First-principles data

compound & system & method & remark & mean Z*$_{aa}$(Pb) [e] & ⟨Z*$_{bb}$⟩ of Pb [e] & mean Z*$_{cc}$(Pb) [e] & mean Z*$_{aa}$(Ti) [e] & ⟨Z*$_{bb}$⟩ of Ti [e] & mean Z*$_{cc}$(Ti) [e] \\
\hline
perovskite PbTiO3 & (110) film at -2% biaxial strain, space group Pm, pseudocubic axes a ≤ b & PBEsol on r2SCAN+rVV10 geometries & not checked against measurements & 3.78 & 3.59 & 3.79 & 6.31 & 5.57 & 6.30 \\